rev-vdW-DF2 run on sublimation Ga3(CH2SiMe3)6(N3)3(s) → Ga3(CH2SiMe3)6(N3)3(g) (CH2SiMe3 has SMILES C[Si](C)(C)[CH2-]), molecular solid crystallizing in P-1, primitive cell containing 2 formula units (remark: this method missed its lab check on differences between like compounds; this functional's sublimation energies depend on the pseudopotentials) finished: static sublimation energy (no vibrations) = 181.6 kJ/mol, sublimation enthalpy at 298 K (estimated as the static energy minus 2RT) = 176.7 kJ/mol, energy to separate the crystal into unrelaxed molecules = 193.1 kJ/mol, energy change of a free molecule on relaxing from its shape in the crystal = -11.5 kJ/mol
RPBE//r²SCAN+rVV10 run on Ti(0001) with its terrace covered by 3.4 I per nm², etch step *TiI2 + *I → TiI3(g) (the Ti is an adatom, and takes I from the terrace), simulation cell with a 1.19 nm² cross-section parallel to the surface (remark: not checked against measurements; its electronic state is in doubt; r2SCAN+rVV10's magnetism here may be an artefact; the product is barely a minimum) finished: reaction energy (to the adsorbed products, before desorption) = 0.34 eV
r²SCAN+rVV10 run on α-quartz SiO2(10-10) with 7.6 vicinal silanols per nm², after replacing 7.6 OH per nm² by Cl, simulation cell with a 1.31 nm² cross-section parallel to the surface finished: mean Bader charge before the modification (surface Si bonded to 1 Cl of the added atoms) = 3.36 e, mean Bader charge after the modification (surface Si bonded to 1 Cl of the added atoms) = 3.29 e, mean length of the intact back bonds to O before the modification (surface Si bonded to 1 Cl of the added atoms) = 1.616 Å, mean length of the intact back bonds to O after the modification (surface Si bonded to 1 Cl of the added atoms) = 1.615 Å
HSE06 hybrid DFT run on beta-trisilicon tetranitride, Mg_{Si}-Si_{N} pair, charge -2, spin 1/2, on the N site with 3 Si at a mean 1.74 Å, about Cs symmetry, nucleus: N with 2 Si at 1.64 to 1.65 Å and 1 Mg at 1.89 Å, 3.68 Å from the atom with the most spin finished: net p spin on the atom (in its PAW sphere) = 0.008 electrons
r2SCAN meta-GGA run on amorphous Ga-Zn-O with Ga:Zn = 2:1, O atom (bonded to 3 Ga and 1 Zn; to 2 Ga and 2 Zn without the defect; 2.72 Å from the defect) at an O vacancy holding one H (charge +1; as H on metal; the missing O was bonded to 2 Ga and 2 Zn; nearest metals Ga at 2.2 Å, Zn at 2.4 Å, Ga at 2.4 Å, Zn at 2.6 Å and Ga at 3.5 Å) (remark: such values missed their lab check; a learned potential made the glass) finished: quadrupole coupling C_Q of ¹⁷O = -3.35 MHz, field-gradient asymmetry η = 0.43
DFT (PBEsol) run on Mo(110) with a (2×1) half-layer of O in threefold hollows, band of the antisymmetric Mo-O stretch of O bonded to three Mo and Si (the higher in wavenumber of 2 such; one mode per cell) at the reacting site after the step SiMe3(NMe2) → SiMe3* + NMe2*, cell covering 1.1 square nanometres (remark: such values missed their lab check in r2SCAN+rVV10; the product may have lower forms) finished: harmonic wavenumber = 440 cm-1
ωB97X-D3(BJ) run on precursor complex in the gas-phase ligand metathesis of WOF₄ with SiCl(CH₃)₃ giving WOClF₃ and SiF(CH₃)₃, total electron spin 0 finished: entropy at 298 K and 1 bar relative to the separated reactants = -151.6 J/(mol K), total Hirshfeld charge on the first reactant's atoms = -0.17 e
PBEsol on HSE06 geometries run on 4H-carborundum in #186, complex formed by vanadium incorporated on the Si sublattice and a C vacancy defect, 4H polytype, charge +1, spin 1, on the hexagonal site of C and the hexagonal site of Si, about C3v symmetry, nucleus: V with 3 C at 2.01 to 2.02 Å, part of the defect and with the most spin (remark: transition-metal guests' couplings missed their lab check; the orbital term is left out, and may be large) finished: isotropic ⁵¹V hyperfine coupling a = -37.9 MHz, axial ⁵¹V hyperfine coupling b (A∥ = a + 2b) = 2.50 MHz
r2SCAN meta-GGA run on amorphous InGaZnO_x (In/Ga/Zn molar ratio 1/4/1), Ga atom (bonded to 4 O; 3.52 Å from the defect) at an O vacancy (charge +2; the missing O was bonded to 1 Ga and 2 Zn; nearest metals Ga at 2.2 Å, Zn at 2.4 Å, Zn at 2.6 Å, Ga at 3.2 Å and Ga at 3.5 Å) (remark: not checked against measurements; a learned potential made the glass; includes a lasting rearrangement of the glass; without the cell's charged background, about 0.2 eV higher per unit of positive charge; with the core hole its sign may differ) finished: initial-state Ga 1s binding-energy shift (relative to its element's mean in the defect-free film) = 0.00 eV, initial-state Ga 1s binding-energy shift (relative to the same atom without the defect) = 0.11 eV
r2SCAN meta-GGA run on hexagonal indium(III) phosphide in #186, hexagonal wurtzite, shear plane (0001), shear direction [2-1-10], cell otherwise free to deform finished: strain energy (at 1.4% shear strain) = 0.4 meV/atom, strain energy (at 3.5% shear strain) = 2.8 meV/atom, strain energy (at 7% shear strain) = 11.0 meV/atom, strain energy (at 10.5% shear strain) = 24.5 meV/atom, strain energy (at 14% shear strain) = 43.0 meV/atom, strain energy (at 17.5% shear strain) = 65.9 meV/atom
r²SCAN+rVV10 run on layered hexagonal (held flat) AlN with Ca on 16.7% of the cation sites and Ti on 16.7% of the cation sites, clamped to the wurtzite phase's (0001) plane at +3% biaxial strain, one quasi-random Al32Ca8Ti8N48 cell (remark: not checked against measurements) finished: lattice constant a = 3.347 Å, lattice constant c = 4.411 Å
transition-state theory on r²SCAN+rVV10 run on clean (110)-oriented GaP surface, reaction As(CH3)3(g) → As(CH3)2* + CH3* (dissociative adsorption; As(CH3)2 goes to the P atom and CH3 to the Ga atom) at two bonded surface atoms (bare Ga and bare P), calculated in a cell of 1.25 square nanometers (remark: this method missed its lab check on barriers; a higher saddle may lie on the way) finished: log10 of the rate of crossing the barrier in s⁻¹ (from the gas at 1 Torr, per free site, 400 °C) = -8.3, log10 of the rate of crossing the barrier in s⁻¹ (from the gas at 1 Torr, per free site, 550 °C) = -6.5, log10 of the rate of crossing the barrier in s⁻¹ (from the gas at 1 Torr, per free site, 700 °C) = -5.1, log10 of the rate constant of crossing the barrier in s⁻¹ (from the adsorbed state, 400 °C) = -5.6, log10 of the rate constant of crossing the barrier in s⁻¹ (from the adsorbed state, 550 °C) = -2.2, log10 of the rate constant of crossing the barrier in s⁻¹ (from the adsorbed state, 700 °C) = 0.2
ωB97M-V/C-PCM//B3LYP-D4 run on the aqueous cleavage of the W-O bond of WO2(OH)-OWO2OH (a cluster model of WO3) by F⁻, 3 further explicit waters, etchant at 1 mol/L, a path on which the metal first binds the new group (remark: this method missed its lab check; rough, as its top isn't a saddle; the metal has fewer neighbors than in many solids, so may react far more easily than its film; the metal may hold too few waters; ωB97M-V's barriers on metals are below measured ones; forms with a further bridge, which can be much lower, were left out) finished: Gibbs energy barrier at 25 °C (largest rise from the reactants or any minimum reached first) = 26.4 kJ/mol, log10 of the Eyring rate per bond in s⁻¹ (25 °C, 1 mol/L of etchant) = 8.2
harmonic transition-state theory on RPBE//rev-vdW-DF2 run on the reaction CH3CH(CH3)OH* → CH3CH(CH3)O* + H* on Ru(0001) precovered with 2.9 CH2CHCH2 per nm², 1.02 nm² cell (remark: any barrier to entering the layer is left out; may be too fast, as any rise to the separated fragments isn't counted) finished: log10 of the reaction probability per collision from the gas (300 °C, if the layer doesn't block it) = -12.9
collision-limit rate theory on PW6B95-D3(BJ)//ωB97X-D3(BJ) run on protonolysis reaction YCl₃ + (CH₃)₂NNH₂ → Y(CH₃N(CH₃)NH)Cl₂ + HCl in the gas phase (remark: the same calculation in ωB97M-V missed its lab check on rates; no saddle was found, and the real rate may be far lower; the pair may be trapped as a complex) finished: log10 of an upper bound on the rate constant in cm³ molecule⁻¹ s⁻¹ (100 °C, high-pressure limit) = -16.3, log10 of an upper bound on the rate constant in cm³ molecule⁻¹ s⁻¹ (200 °C, high-pressure limit) = -15.1, log10 of an upper bound on the rate constant in cm³ molecule⁻¹ s⁻¹ (300 °C, high-pressure limit) = -14.2, log10 of an upper bound on the rate constant in cm³ molecule⁻¹ s⁻¹ (400 °C, high-pressure limit) = -13.7
r²SCAN+rVV10 run on SnF4(001), ligand transfer F* + AlCl2(CH3) → Cl* + AlFCl(CH3), which hands Cl to a top Sn atom (originally bonded to 6 F), 1.65 nm² cell finished: length of the new Cl-Sn bond in the product = 2.27 Å
r2SCAN meta-GGA run on 2H-molybdenum(IV) sulfide, N_{S}-O_{S} pair, 2H polytype, at the measured lattice, charge -1, C3v symmetry, atom: the defect's O, with 3 Mo and 1 N as neighbours finished: on-site force constant (stiffest axis, with all other atoms held) = 20.1 eV/Å², on-site force constant (middle axis, with all other atoms held) = 10.9 eV/Å², on-site force constant (softest axis, with all other atoms held) = 10.8 eV/Å²
DFT-LDA run on tetragonal (P42/nmc) ZrO2 with Sc on 12.5% of the cation sites and Mo on 6.25% of the cation sites, stress-free, one quasi-random Zr26Sc4Mo2O64 cell (remark: the same calculation in r2SCAN+rVV10 missed its lab check) finished: mean static permittivity (at fixed strain) = 33.7, lowest principal static permittivity (at fixed strain) = 26.6, middle principal static permittivity (at fixed strain) = 33.6, highest principal static permittivity (at fixed strain) = 40.9
transition-state theory with Eckart tunneling on PW6B95-D3(BJ)//ωB97X-D3(BJ) run on the gas-phase protolysis SiClI2CH3 + HI → SiClI3 + CH4 (remark: the same calculation in ωB97M-V missed its lab check on rates) finished: log10 of the rate constant in cm³ molecule⁻¹ s⁻¹ (100 °C, high-pressure limit) = -42.5, log10 of the rate constant in cm³ molecule⁻¹ s⁻¹ (200 °C, high-pressure limit) = -36.5, log10 of the rate constant in cm³ molecule⁻¹ s⁻¹ (300 °C, high-pressure limit) = -32.6, log10 of the rate constant in cm³ molecule⁻¹ s⁻¹ (400 °C, high-pressure limit) = -29.9
rev-vdW-DF2 run on Si(111), with one OH on each top Si atom, ordered monolayer of the silanetriol C12H28O3Si (O-H* + R-Si(OH)3 → O-Si(OH)2R* + H2O, R = dodecyl) (remark: this kind of calculation missed its lab check; the silanes aren't cross-linked) finished: packing density with the lowest energy per molecule (out of 3.13 and 3.91) = 3.13 molecules/nm²
RPBE ΔSCF on r²SCAN+rVV10 geometries run on adsorbate-free (111) surface of CoSi₂ with Si/Co/Si as its top three atomic layers, Cl atom (in Cl2Sn; bonded to Sn, and to Si of the surface; one of 2 alike) of reacted SnCl4 (split into Cl2Sn (on Co and Si) and 2 × Cl (on Co and Si)), surface concentration Γ = 0.91 nm⁻² (remark: its lab check passed, but had no case like this; other products may be lower) finished: core-level Cl 2p3/2 binding energy (from the Fermi level, calibrated to one measured line) = 198.66 eV
PBEsol on HSE06 geometries run on m-zirconium oxide, C_{O}-Ge_{Zr} pair, charge +1, spin 1/2, on the O site with 4 Zr at a mean 2.21 Å, about C1 symmetry, nucleus: Zr with 7 O at 2.02 to 2.33 Å, 3.24 Å from the atom with the most spin (remark: this charge is never the stable one; the isotropic part lacks core polarization) finished: axial ⁹¹Zr hyperfine coupling b (A∥ = a + 2b) = -1.76 MHz
ωB97X-D3(BJ) run on ligand-transfer intermediate in the gas-phase reaction TiH₃I + BH₃ → TiH₄ + BH₂I, singlet state, after bond formation but before bond cleavage finished: B-I distance (bond that the reaction forms) = 2.26 Å, B-I Mayer bond order (bond that the reaction forms) = 0.86
ωB97M-V//ωB97X-D3(BJ) run on gas-phase dissociative attachment (e + SeCl(NiPr₂) → NiPr₂⁻ + SeCl) (remark: not checked against measurements) finished: thermochemical threshold energy at 0 K = 1.55 eV
rev-vdW-DF2 run on MoO(HCl)(NH₂)Cl₃ adsorbed on the Mo/N-terminated (001) surface of β-Mo₂N (remark: some starts fell apart, so it may be short-lived) finished: shortest bond from adsorbate N to surface Mo = 2.13 Å
HSE06 ΔSCF on r²SCAN geometries run on baddeleyite-type hafnium dioxide, Sr_{Hf}-Zr_{Hf} pair, charge -2, atom: O with 1 Zr at 1.94 Å, 1 Hf at 2.04 Å and 1 Sr at 2.29 Å, 1.9 Å from the defect (remark: such values missed their lab check) finished: core-level O 1s binding-energy shift (relative to the same site in the perfect crystal) = -1.04 eV, core-level O 1s binding-energy shift (relative to the mean over O's sites in the perfect crystal) = -1.30 eV
DFT (PBEsol) run on cubic scandium(III) oxide in #206, diffusion of Sc-site Ca via Sc vacancies, path: the lowest for long-range travel, charge -4 (remark: the pair may not be bound; not checked against measurements) finished: migration barrier = 2.37 eV
LAK with a full core hole on r²SCAN geometries run on a-InGaZnO₄ model prepared by cooling at 3 K/ps, hydroxyl's O at interstitial H (charge +1) (remark: such values missed their lab check; a learned potential made the glass; some sites include a lasting rearrangement of the glass) finished: shift of the centroid of the O K-edge absorption (relative to the same atom without the defect, mean over the 4 sites where it's bonded to 1 In and 1 Ga) = 1.31 eV, shift of the centroid of the O K-edge absorption (relative to the same atom without the defect, mean over the 3 sites where it's bonded to 1 In, 1 Ga and 1 Zn) = 0.83 eV, shift of the centroid of the O K-edge absorption (relative to the same atom without the defect, mean over the 3 sites where it's bonded to 1 In and 1 Zn) = 0.79 eV, shift of the centroid of the O K-edge absorption (relative to the same atom without the defect, mean over the 4 sites where it's bonded to 1 In and 2 Zn) = 0.91 eV
PBEsol on r²SCAN+rVV10 geometries run on shorted FeCAP made of (001)-oriented Pca21 Hf₀.₅Zr₀.₅O₂ and (111)-oriented, titanium-terminated TiN electrodes, 8 cation planes thick, ordered alloy, rock-salt TiN strained to fit the film, abrupt single-domain model, polarization counted from cubic fluorite, with 1/2 F added for each outermost cation at its top interface (remark: not checked against measurements; sensitive to spin) finished: difference between the polarities in the two interfaces' mean electron barrier (polarized up minus down) = 0.28 eV
ωB97M-V//ωB97X-D3(BJ) run on the gas-phase dissociation ZrCl3(hmds)⁻ → ZrCl2(hmds)⁻ + Cl, hmds: bis(trimethylsilyl)amido (remark: not checked against measurements) finished: dissociation energy at 0 K = 5.25 eV
RPBE run on Zn at the Rh(111)‖3C-SiC(111) coincidence interface, SiC being Si-terminated, areal solute density 1/0.75 nm⁻², commensurate 4:3 surface cells, θ = 30°, ε(SiC) = 0.7%, 0.7% (remark: the same calculation in r2SCAN missed its lab check; an idealized interface, with no sites tried inside the SiC; the conductor would break within itself first) finished: Rice-Wang change in the work of separation per solute atom (negative if embrittling) (solute on the Rh fracture surface) = -0.40 eV
DFT (PBEsol) run on a 4-atom Sb cluster on TiN(111), with a full layer of F in the places of the next N, lowest form found, unreacted with the surface (remark: the same calculation in r2SCAN+rVV10 missed its lab check; rests on an intact structure that is metastable against reacting with the surface; an idealized termination) finished: binding energy per atom against isolated adatoms (positive if bound) = 2.62 eV, energy to detach one atom as an isolated adatom = 4.36 eV